Simulation summary

With a fit to the RPA's screening (on r2SCAN's bands), we obtain for zinc blende ZnTe an inverse screening radius of 1.17 Å⁻¹. Calculations on ZrTi₃As₂ in I4/mmm with r²SCAN yield an e-ph-limited resistivity at room temperature, minimised over current direction of 17.56 μΩ·cm, an electrical resistivity anisotropy ratio (max/min) of 5.01, an electrical resistivity due to phonon scattering at 77 K, calculated with Ziman's formula and the r2SCAN functional of 2.55 μΩ·cm, a phonon-limited temperature coefficient of resistivity α (r2SCAN, 300 K) of 0.39 % per K, a Drude mean free time of electrons at room temperature from the r2SCAN functional of 16.4 fs and a ħω_p (r²SCAN) of 3.53 eV. Calculations on germanium diphosphide in Pmc2₁ with r2SCAN+rVV10 yield a mass density of 3.33 g/cm^3, a formation energy with respect to competing phases of 13 meV/atom and a cohesive energy Ec of 3.72 eV/atom. Calculations on YPt₂In in Fm-3m (wavelength: 633, thickness: 10) with PBEsol, from the optical spectrum yield a plasma frequency of the conduction electrons of 6.49 eV.